Simulation summary

alpha-quartz SiO2 [P3221], interstitial Pt, charge +1, spin 1/2, about C2 symmetry, nucleus: O with 2 Si at 1.67 Å and 1 Pt at 2.05 Å, 2.05 Å from the atom with the most spin, mean of 2 alike by HSE06 → principal ¹⁷O hyperfine value (smallest in size) -3.63 MHz, principal ¹⁷O hyperfine value (middle in size) -3.74 MHz, principal ¹⁷O hyperfine value (largest in size) -12.5 MHz, core-polarization part of the isotropic ¹⁷O hyperfine coupling 1.47 MHz
m-HfO2, Ni_i defect, charge +1, spin 1/2, about Ci symmetry, nucleus: O with 4 Hf at 2.14 to 2.28 Å, 2.68 Å from the atom with the most spin, mean of 2 alike by HSE06 → principal ¹⁷O hyperfine value (smallest in size) 3.04 MHz, principal ¹⁷O hyperfine value (middle in size) 3.76 MHz, principal ¹⁷O hyperfine value (largest in size) 3.82 MHz, core-polarization part of the isotropic ¹⁷O hyperfine coupling -0.18 MHz
θ-Al2O3, V_Al defect, charge +1, spin 1, on the Al site with 4 O at a mean 1.77 Å, about C1 symmetry, nucleus: O with 1 O at 1.32 Å and 1 Al at 1.90 Å, 5.46 Å from the atom with the most spin by HSE06 (remark: the state is in doubt) → principal ¹⁷O hyperfine value (smallest in size) 12.9 MHz, principal ¹⁷O hyperfine value (middle in size) 14.6 MHz, principal ¹⁷O hyperfine value (largest in size) -82.6 MHz, core-polarization part of the isotropic ¹⁷O hyperfine coupling 25.9 MHz
ZnO, Cu_Zn defect, charge 0, spin 1/2, about Cs symmetry, nucleus: O with 3 Zn at 1.96 to 1.98 Å and 1 Cu at 1.99 Å, 1.99 Å from the atom with the most spin, mean of 2 alike by HSE06 (remark: its structure isn't quite that of the measured centre) → principal ¹⁷O hyperfine value (smallest in size) -1.91 MHz, principal ¹⁷O hyperfine value (middle in size) -2.71 MHz, principal ¹⁷O hyperfine value (largest in size) -19.1 MHz, core-polarization part of the isotropic ¹⁷O hyperfine coupling 4.04 MHz